At the r2SCAN level, interstitial P in TiN (Fm-3m) (most stable site, P takes a site of N and pushes that atom out, P next to 6 Ti and 2 N, host N displaced off the lattice sites) shows a Bader charge on P of -1.45 e and a Bader atomic volume of phosphorus of 16.6 Å^3.